At the r2SCAN meta-GGA level, RuAu₂Zn₅ intermetallic [No. 139] shows an average Bader volume per Ru atom of 17.6 Å³, an average Bader volume per Au atom of 19.2 Å³ and an average Bader volume per Zn atom of 12.2 Å³. At the r2SCAN+rVV10 level, Y₆Te₃Se₂ [No. 166] shows an average Bader volume per Y atom of 20.6 Å³, an average Bader volume per Te atom of 39.2 Å³ and an average Bader volume per Se atom of 32.4 Å³. According to r2SCAN meta-GGA, the zirconium platinum antimonide Zr₂Pt₉Sb [No. 123] has an average Bader volume per Zr atom of 11.4 Å³, an average Bader volume per Pt atom of 17.6 Å³ and an average Bader volume per Sb atom of 15.9 Å³. At the r2SCAN meta-GGA level, Sc₂Pd₄GaSn intermetallic [No. 166] shows an average Bader volume per Sc atom of 10.2 Å³, an average Bader volume per Pd atom of 19.8 Å³, an average Bader volume per Ga atom of 14.5 Å³ and an average Bader volume per Sn atom of 19.5 Å³. According to r2SCAN+rVV10, C₄H₈ClF₂NO₂ [No. 14] has an average Bader volume per C atom of 6.4 Å³, an average Bader volume per H atom of 3.8 Å³, an average Bader volume per O atom of 16.0 Å³, an average Bader volume per N atom of 12.3 Å³, an average Bader volume per Cl atom of 34.6 Å³ and an average Bader volume per F atom of 13.4 Å³. According to r2SCAN+rVV10, KNbOI4 [C2] has an average Bader volume per K atom of 21.3 Å³, an average Bader volume per Nb atom of 12.7 Å³, an average Bader volume per O atom of 15.4 Å³ and an average Bader volume per I atom of 45.1 Å³. At the r2SCAN+rVV10 level, Re₂SCl₈ [No. 12] shows an average Bader volume per Re atom of 12.9 Å³, an average Bader volume per S atom of 24.8 Å³ and an average Bader volume per Cl atom of 28.6 Å³. According to r2SCAN+rVV10, BaMnSe3 [P63/mmc] has an average Bader volume per Ba atom of 27.1 Å³, an average Bader volume per Mn atom of 10.0 Å³ and an average Bader volume per Se atom of 29.3 Å³. At the r2SCAN meta-GGA level, Fe3Si [Immm] shows an average Bader volume per Fe atom of 10.9 Å³ and an average Bader volume per Si atom of 13.1 Å³. According to r2SCAN+rVV10, the rubidium uranium sulfide RbUS₃ [No. 221] has an average Bader volume per Rb atom of 27.7 Å³, an average Bader volume per U atom of 18.2 Å³ and an average Bader volume per S atom of 31.2 Å³. At the r2SCAN meta-GGA level, V [Fd-3m] shows an average Bader volume per V atom of 13.8 Å³. According to r2SCAN+rVV10, Hf2BCl2 [R-3m] has an average Bader volume per Hf atom of 12.8 Å³, an average Bader volume per B atom of 16.1 Å³ and an average Bader volume per Cl atom of 25.6 Å³. According to r2SCAN meta-GGA, FeRhIr6 [P4/mmm] has an average Bader volume per Fe atom of 9.1 Å³, an average Bader volume per Rh atom of 12.6 Å³ and an average Bader volume per Ir atom of 15.0 Å³. According to r2SCAN+rVV10, Rb₄InAsCl₁₂ [No. 123] has an average Bader volume per Rb atom of 26.9 Å³, an average Bader volume per In atom of 13.3 Å³, an average Bader volume per As atom of 9.7 Å³ and an average Bader volume per Cl atom of 29.8 Å³. At the r2SCAN+rVV10 level, CsNbOBr₄ [No. 5] shows an average Bader volume per Cs atom of 35.7 Å³, an average Bader volume per Nb atom of 11.4 Å³, an average Bader volume per O atom of 15.4 Å³ and an average Bader volume per Br atom of 35.9 Å³. At the r2SCAN+U level, the barium molybdenum oxide BaMoO₃ [No. 123] shows an average Bader volume per Ba atom of 21.0 Å³, an average Bader volume per Mo atom of 10.3 Å³ and an average Bader volume per O atom of 12.2 Å³.